Task: estimate the GGA-PBEsol result for scheelite-type NaO<sub>4</sub>I (biaxially strained by -1% in the (001) plane).
Answer: static permittivity 9.2
Experimentally, unstrained NaO4I (scheelite structure, I41/a) has a static permittivity of 6.3 (polycrystal, 298 K).

Q: What does MACE-MPA-0 (machine-learned potential) give for Sc4AsTeSeS (space group Imma, no. 74) (Imma-ordered, unlike-pair fraction 100%)?
A: The bulk modulus is 77 GPa.

Q: What does DD-r²SCANH give for monoclinic CsUO<sub>3</sub>Br (space group P2<sub>1</sub>/m)?
A: The calculated smallest direct gap is 4.995 eV.

Q: What does r²SCAN give for rhombohedral MgCu<sub>4</sub>P<sub>2</sub> (space group R-3m) (under uniaxial strain of +2% in the [11-20] direction, other dimensions fixed)?
A: The mean distance to the nearest neighbour is 2.393 Å, the shortest distance from Mg to its first shell of neighbours is 2.795 Å and the longest distance from Mg to its first shell of neighbours is 3.018 Å.

Q: What does PBEsol+SOC give for hexagonal CeSF (space group P6<sub>3</sub>/mmc)?
A: The density of states within about 0.2 eV of the Fermi level is 2.867 states/eV per atom, the largest spin moment on one atom is 0.842 μB and the largest orbital moment on one atom, in size is 0.923 μB.

Q: What does DFT-LDA give for orthorhombic ordered Sc<sub>0.625</sub>Ga<sub>0.375</sub>N (space group C222) (remark: doubtful)?
A: The mean electron mass is 0.39 electron masses.

Q: What does MACE-MPA-0 (machine-learned potential) give for rhombohedral Ta<sub>7</sub>Pd<sub>6</sub> (space group R-3m)?
A: The lowest optical phonon at the zone centre (negative if imaginary) is 50.01 cm⁻¹.

Task: estimate the SevenNet-0 (machine-learned potential) result for Co2Pt3Ni2 (space group I4mm) (+2.4% uniaxial strain along [110], other dimensions held).
Answer: energy relative to the unstrained cell 5.060 meV/atom and uniaxial stress, positive in tension 5.164 GPa

Task: estimate the vdW-DF-cx result for hexagonal Ba<sub>2</sub>SrI<sub>6</sub> (space group P-62m).
Answer: volume 39.1 Å³ per atom

Q: What does GGA-PBEsol give for hexagonal NbCrPt<sub>6</sub> (space group P-6m2) (remark: without LO-TO splitting)?
A: The top optical phonon is 201 cm⁻¹.

Q: What does GGA-PBEsol give for MnFe2PtNi2 (space group P2/m)?
A: The energy of formation is -0.06 eV per atom.

Task: estimate the GGA-PBEsol result for tetragonal InGaAsSb (space group P4/mmm) (1.5 GPa).
Answer: density of states within about 0.2 eV of the Fermi level 0.534 states/eV per atom and mean Fermi velocity 8.453 10⁵ m/s

Q: What does GGA-PBEsol give for tetragonal BeCaO<sub>2</sub> (space group I-42d)?
A: The energy of formation is -2.78 eV per atom.

Q: What does PBEsol+SOC give for tetragonal CoRh<sub>4</sub> (space group I4/m)?
A: The net moment is 0.42 μB per atom.

Q: What does BLYP give for trigonal Hf<sub>2</sub>CoCu<sub>3</sub>Al<sub>2</sub> (space group P3m1) (remark: doubtful: it includes the strain energy of another functional's geometry)?
A: The energy of formation is -0.36 eV per atom.

Task: estimate the r²SCAN result for Lu3O (space group P63/mcm) (on the lattice of Sc3O).
Answer: bulk modulus 126 GPa